Computed values

Formula  Space group  Theory  Result
vanadium chromium silicide VCr2Si6  C222  the RPA on formation and cohesion (on r2SCAN's orbitals)  RPA energy of formation ΔE_f -0.30 eV/atom
SrPbBi2TiNb2O12  I4mm  r2SCAN meta-GGA  electronic dielectric permittivity ε_el (r2SCAN meta-GGA) 6.21